Relaxed structures from a DFT study of Si on Ga's site near the interface of amorphous SiO2 on amorphous InGaZnO4

They can include metastable forms and reference structures, such as a clean host or a free molecule. Learned potentials proposed many of the starting structures, and made any amorphous part.

A periodic cell (Ga39In40O300Si71Zn40, charge +1), relaxed in HSE06:
490
Lattice="11 11 0 -11 11 0 0 0 26.3236" pbc="T T T"
O -4.152 4.564 0.009
Si -1.976 10.12 0.017
O 4.792 10.331 -0.002
O -6.284 10.519 0.006
Si 9.302 10.059 0.101
O -1.402 11.57 0.117
O -4.121 15.402 0.106
O 7.617 9.953 0.169
O 9.741 11.53 0.429
O -4.646 12.715 0.361
O 6.729 12.901 0.408
O 1.606 7.513 0.538
O 4.629 14.728 0.541
O -6.436 14.808 0.523
O 1.502 18.498 0.482
Zn -2.141 2.152 0.577
Zn 0.405 5.856 0.618
Si -4.89 11.132 0.62
Zn -1.976 13.204 0.647
Zn 0.411 16.786 0.554
O 2.153 2.495 0.715
Ga 6.295 11.161 0.716
O 2.15 13.5 0.737
O 2.205 10.414 0.849
O -8.927 10.475 0.767
In -5.675 5.784 0.871
In 5.416 5.783 0.919
O -1.503 6.095 1.02
O -4.444 7.479 1.046
O -1.493 17.006 0.971
O 6.684 7.419 1.129
O -1.028 20.02 1.18
O -1.568 9.235 1.275
In -2.54 7.571 1.9
Ga 0.822 19.671 1.94
Zn 2.995 3.868 1.962
Ga 1.258 8.693 2.006
Zn 2.981 14.872 1.992
In -2.35 18.534 1.954
O -1.918 3.226 2.171
O 1.071 4.749 2.18
O -4.827 10.841 2.208
In -9.133 11.981 2.171
In 1.974 12.002 2.218
O -1.936 14.211 2.227
O 1.043 15.744 2.195
O 6.106 10.795 2.487
O 4.37 5.404 2.695
O 4.315 16.367 2.65
Zn 4.732 9.396 2.812
Ga -0.286 3.619 2.864
O 2.906 8.472 2.905
Ga -0.279 14.606 2.895
O 2.454 19.338 2.91
O 0.113 7.533 3.047
Zn -6.01 9.493 3.11
O 0.864 10.23 3.118
O -0.205 18.427 3.087
O 0.711 21.269 3.128
O -7.456 10.847 3.209
O 0.402 12.946 3.241
O 6.018 13.847 3.193
O -4.98 13.851 3.178
O 0.475 2.027 3.322
O 3.587 10.96 3.382
O -7.854 13.495 3.429
Zn -3.132 13.504 3.536
O 3.101 13.538 3.464
Zn 7.888 13.497 3.462
Zn 3.577 17.95 3.643
O -2.885 8.509 3.725
O 8.17 8.558 3.699
Zn 3.774 6.97 3.827
Ga -5.391 15.527 3.809
Ga 5.581 15.528 3.789
O -3.937 5.604 3.916
Zn 0.859 5.911 3.903
Zn -3.478 10.324 3.86
Zn 7.463 10.32 3.869
In -6.043 12.258 3.932
Zn 0.775 16.934 3.917
O -3.925 16.624 3.954
Ga -8.743 9.805 4.091
In 5.101 12.218 4.053
Ga 2.321 9.916 4.24
O -5.898 7.992 4.264
O 5.209 8.214 4.347
O -2.45 11.857 4.341
O 8.596 11.857 4.256
O -0.599 4.541 4.493
O -0.612 15.5 4.529
In -0.321 0.626 4.659
In -1.003 8.146 4.712
In -0.318 11.621 4.661
O -5.139 10.588 4.848
In -1.045 19.211 4.824
Zn -4.145 7.354 4.943
Zn 6.89 7.407 4.926
O 2.406 17.109 4.939
O 2.469 6.135 4.95
Ga -8.417 13.203 5.188
Ga 2.612 13.205 5.216
O 6.214 10.895 5.29
In -2.547 4.921 5.375
O -9.201 11.547 5.358
O 1.784 11.555 5.412
In -2.542 15.966 5.415
O -6.193 15.578 5.467
O 4.794 15.573 5.455
O -3.645 14.179 5.588
O 7.327 14.158 5.597
O -8.292 9.022 5.689
O -0.413 9.827 5.659
O -2.333 6.931 5.831
O 2.686 9.015 5.751
O -0.381 20.859 5.765
O -6.685 12.881 5.881
O 4.302 12.884 5.931
O -2.369 17.971 5.888
Zn -6.082 9.177 5.987
Zn 5.119 9.329 6.037
O 0.23 7.034 6.079
O 0.22 18.037 6.103
O 1.907 3.569 6.245
O -0.84 1.867 6.316
Zn -0.088 3.666 6.345
Ga 3.192 4.979 6.302
O -0.768 12.88 6.333
O 1.922 14.561 6.296
Ga 3.19 15.995 6.282
In 7.975 12.262 6.38
Zn -0.059 14.698 6.379
Ga 1.923 7.529 6.537
In -2.876 12.398 6.476
Ga 1.932 18.537 6.499
Ga -5.322 14.517 6.755
Ga 5.677 14.524 6.752
O -4.754 7.93 6.942
O 6.278 7.955 7.017
In -8.989 10.493 7.228
O -1.513 4.783 7.285
O -2.827 10.494 7.257
In 2.051 10.482 7.299
O -1.499 15.8 7.308
O 3.048 17.402 7.435
O 3.019 6.372 7.468
Ga -0.978 6.646 7.468
Zn -0.946 9.833 7.532
O 8.214 10.516 7.466
Ga -0.945 17.652 7.523
O -6.717 10.151 7.574
O 4.282 10.162 7.603
Ga -6.467 11.969 7.632
O -4.81 12.806 7.587
O 6.167 12.841 7.626
Zn -0.922 20.847 7.642
O -4.37 4.913 7.676
Ga 4.541 11.981 7.701
O -4.364 15.904 7.676
Ga -3.465 8.876 7.851
Ga 7.572 8.861 7.943
O -6.963 14.88 7.904
O 4.043 14.907 7.917
O -8.234 12.28 8.104
O -1.773 8.157 8.226
O 1.613 8.621 8.194
O 2.765 12.28 8.181
O 1.622 19.631 8.156
O -1.734 19.142 8.299
Zn -0.597 1.674 8.355
Zn -5.276 6.614 8.4
Zn 5.736 6.635 8.428
O 0.321 10.963 8.432
Zn -0.541 12.678 8.414
Ga 2.425 3.022 8.466
O -10.636 11.002 8.47
O -2.441 13.25 8.468
O 8.522 13.23 8.451
Ga 2.444 14.045 8.471
Ga -3.004 4.029 8.608
Ga -3.006 15.045 8.635
O 0.596 3.282 8.732
O 0.373 6.194 8.765
O 0.608 14.281 8.766
O 0.409 17.172 8.783
In 2.309 6.972 9.415
Ga -4.222 12.49 9.428
Ga 6.842 12.488 9.42
In 2.326 17.99 9.393
O -6.614 7.649 9.496
O 4.37 7.646 9.522
Ga -0.197 4.711 9.642
O 6.876 9.129 9.638
O -4.128 9.189 9.552
In -6.236 9.632 9.713
O -5.984 11.738 9.664
O 5.052 11.723 9.696
Ga -0.188 15.706 9.673
In 4.781 9.623 9.766
Zn -6.157 15.095 9.846
Zn 4.865 15.09 9.85
O -2.028 4.903 9.924
O -4.357 14.308 9.922
O 6.658 14.309 9.94
O -2.022 15.911 9.944
Zn 0.922 9.635 9.998
Zn 0.95 20.661 10.001
O -7.865 14.011 10.253
O 3.153 14.023 10.267
O -4.688 6.136 10.433
O -4.69 17.126 10.438
O 3.513 5.552 10.573
O 3.51 16.57 10.566
O -8.121 10.133 10.748
O 2.869 10.133 10.755
O -0.686 10.363 10.849
O -3.325 11.724 10.82
In -2.639 9.686 10.902
In 8.375 9.685 10.946
O 10.326 10.353 10.858
O 7.688 11.72 10.853
In -7.835 12.126 11.036
In 3.166 12.129 11.03
O 1.402 7.997 11.099
O 1.409 19 11.092
Ga -3.047 5.833 11.218
Ga -3.05 16.844 11.236
O 0.551 4.979 11.313
Ga -6.203 6.735 11.322
Ga 4.794 6.734 11.329
O 0.556 15.978 11.337
O -1.212 2.507 11.443
O -1.211 13.501 11.444
Zn 2.378 4.279 11.527
Zn 2.394 15.293 11.532
O -2.007 7.275 11.668
O -2.012 18.282 11.689
In -3.235 13.64 11.835
In 7.763 13.65 11.834
Ga -0.398 0.898 11.862
Ga -0.394 11.893 11.874
O 1.3 1.593 12.004
O 1.3 12.59 12.008
O -6.236 8.487 12.056
O 4.769 8.492 12.068
O -5.263 13.484 12.338
In 0.147 6.904 12.354
O 5.739 13.495 12.361
In 0.151 17.909 12.358
Zn -0.408 3.835 12.615
O -3.384 4.633 12.575
Zn -0.406 14.832 12.625
O -3.391 15.623 12.574
In -8.29 8.908 12.739
In 2.71 8.914 12.742
O -3.418 9.477 12.805
O 7.587 9.481 12.848
O 4.586 5.71 13.077
O -7.372 12.138 13.092
O 3.624 12.138 13.092
O 4.579 16.707 13.075
O 2.211 6.855 13.382
O -1.059 11.029 13.424
O 9.942 11.039 13.418
O 2.205 17.854 13.39
O 2.478 4.167 13.458
Zn -2.48 7.893 13.533
Ga -5.235 9.192 13.527
Ga 5.767 9.195 13.55
Si -5.854 12.539 13.544
O 2.473 15.166 13.464
Si 5.138 12.542 13.557
O -0.758 16.494 13.648
Zn -2.476 18.893 13.564
O -0.737 5.49 13.652
O -0.586 8.374 13.699
O -5.052 11.127 13.663
O 5.942 11.133 13.681
O -0.58 19.379 13.701
O -9.62 10.126 13.757
O 1.378 10.12 13.764
Zn -3.074 11.178 13.782
Zn 7.922 11.197 13.787
Si 3.136 5.62 13.898
In -5.016 15.234 13.9
In 5.979 15.228 13.893
Si 3.134 16.618 13.903
In 1.925 2.062 14.017
O -2.751 13.079 14.005
In 1.929 13.062 14.025
O 8.246 13.095 14.012
O -0.123 2.683 14.152
Si -0.153 9.861 14.158
O -0.124 13.678 14.155
Si -0.152 20.871 14.152
O -4.327 7.776 14.413
O 6.67 7.769 14.432
O -6.907 9.212 14.506
O 4.09 9.212 14.519
O -5.837 13.547 14.775
O 5.136 13.552 14.787
Si -1.513 2.542 14.981
Si -1.516 13.533 14.98
Si -1.225 5.448 15.191
Si -1.235 16.437 15.19
O -2.331 6.638 15.399
O -2.332 17.633 15.422
O -1.89 4.02 15.538
O -4.633 5.313 15.519
O 3.429 5.639 15.485
O -1.907 15.01 15.527
O -4.633 16.31 15.534
O 3.429 16.632 15.489
Si -3.976 6.734 15.622
Si -3.979 17.732 15.644
O -0.64 10.007 15.712
O -0.644 21.012 15.705
O -8.9 12.981 15.987
O 2.069 12.965 16.002
O 0.041 5.696 16.142
Si -6.932 9.681 16.073
Si 4.06 9.673 16.088
O 0.046 16.655 16.129
O -1.271 1.532 16.213
O -1.267 12.53 16.216
O -5.619 10.6 16.266
O 5.38 10.578 16.292
O -8.246 10.491 16.508
O 2.745 10.483 16.521
O -3.107 10.776 16.465
O 7.89 10.77 16.483
Si -1.498 10.993 16.658
Si 9.5 10.996 16.655
Si 3.591 5.119 17.016
Si 3.594 16.112 17.019
O -4.319 7.391 17.052
O 6.673 7.391 17.073
O -6.748 8.443 17.076
O 4.233 8.43 17.087
O -6.634 14.726 17.062
O 4.375 14.724 17.079
Si -4.496 11.191 17.239
Si -8.527 11.968 17.15
Si 2.454 11.958 17.166
Si 6.502 11.177 17.261
O -4.696 12.786 17.401
O 6.296 12.773 17.407
O 2.093 4.986 17.634
Si 0.571 5.524 17.644
O 2.096 15.968 17.637
Si 0.568 16.487 17.633
Si -5.718 7.485 17.863
Si 5.271 7.486 17.881
Si -6.052 13.521 17.936
Si 4.942 13.507 17.945
O 4.47 6.096 17.966
O -7.211 12.398 18.008
O 3.774 12.394 18.014
O 4.472 17.102 17.957
O -1.086 10.728 18.185
O 9.924 10.737 18.179
O -9.717 11.872 18.237
O 0.52 7.006 18.303
O 1.273 11.854 18.267
O 0.499 17.967 18.29
O -0.403 4.536 18.484
O -0.406 15.497 18.469
O -4.556 10.528 18.712
O 6.443 10.528 18.742
Si -0.078 0.676 19.047
Si -0.093 11.658 19.072
O -0.903 2.049 19.256
O -5.265 8.069 19.312
O 5.713 8.077 19.331
O -0.924 13.028 19.281
O -5.67 14.093 19.408
O 5.326 14.057 19.424
O 2.544 8.136 19.617
O 2.538 19.1 19.568
Si -0.666 3.556 19.739
Si 1.116 7.382 19.741
Si -0.67 14.54 19.742
Si 1.108 18.357 19.717
Si -5.171 9.599 19.871
Si 5.834 9.6 19.908
O -6.706 9.939 20.278
O 4.309 9.961 20.342
O 3.086 3.964 20.451
O -10.765 11.002 20.471
O 0.205 10.988 20.505
O 3.097 14.962 20.47
O 0.125 19.363 20.511
O 1.345 6.015 20.552
O 0.126 8.36 20.562
O 1.336 17.003 20.557
O 0.621 3.513 20.701
O -1.919 4.057 20.656
O 0.63 14.494 20.685
Si -6.329 14.839 20.658
Si 4.68 14.806 20.678
O -1.907 15.071 20.666
O 5.202 5.359 20.849
Si -7.714 8.808 20.822
Si 3.286 8.838 20.878
O 5.232 16.321 20.858
Si 1.749 4.565 21.094
Si 1.747 15.55 21.094
O -4.337 9.793 21.229
O 6.694 9.766 21.256
Si 0.576 20.693 21.331
Si 0.557 9.694 21.389
O -7.002 7.632 21.692
O 4.013 7.665 21.744
O -8.849 9.561 21.69
O 2.137 9.58 21.744
Si -6.042 6.384 22.038
O -6.047 14.005 22.009
O 4.962 13.969 22.029
Si 4.975 6.407 22.055
Si -2.207 3.926 22.238
Si -2.199 14.93 22.248
O 6.45 6.938 22.394
O -4.59 6.954 22.404
O -3.47 13.984 22.51
O 7.543 13.956 22.512
O 1.886 4.742 22.689
O 1.867 15.7 22.692
O -0.19 20.769 22.729
O -2.161 7.993 22.78
O -0.227 9.764 22.789
Si 6.741 10.33 22.786
Si -4.319 10.354 22.757
O -2.532 5.372 22.93
O -4.974 11.825 22.9
O 6.055 11.79 22.917
O -2.131 18.996 22.878
O -0.869 3.448 23.003
Si -4.911 13.423 22.982
Si 6.107 13.389 22.997
O -0.872 14.395 22.996
O -2.497 16.373 22.97
O -2.736 10.557 23.076
O 8.323 10.568 23.093
Si -3.197 6.829 23.155
Si -3.185 17.832 23.202
O 4.34 5.572 23.32
O 4.315 16.56 23.306
Si -1.659 9.412 23.403
Si 9.415 9.434 23.417
O -5.029 9.345 23.781
O 6.103 9.311 23.84
Si 2.893 5.077 23.885
Si 2.867 16.073 23.883
O -5.231 13.933 24.493
O 5.794 13.884 24.512
Si -0.482 3.498 24.574
Si -0.454 14.447 24.559
O 2.351 6.362 24.732
O 2.312 17.384 24.678
O 2.924 3.714 24.773
O -3.469 6.87 24.769
O 0.714 13.367 24.842
O 2.925 14.728 24.805
O -3.491 17.823 24.809
O 0.674 2.413 24.851
O -1.567 9.283 25.01
O -8.098 11.956 25.047
O -1.32 20.391 25.002
O -8.147 9.121 25.074
O 2.856 9.096 25.073
O 2.965 11.933 25.134
O -0.135 15.936 25.146
O -0.167 4.991 25.182
O -1.907 3.217 25.33
O -1.882 14.178 25.332
Si 2.192 2.398 25.416
Si 2.226 13.382 25.439
In -4.887 8.365 25.511
In 6.21 8.43 25.641
In -2.36 16.23 25.647
In -2.331 5.297 25.671
Si 2.787 7.586 25.695
Si 2.698 18.601 25.678
Si -7.911 10.543 25.855
Si 3.192 10.486 25.884
O -6.744 7.271 26.132
Si -5.157 14.174 26.081
Si 5.949 14.206 26.085
O 4.332 7.273 26.174
O -3.709 10.204 26.254
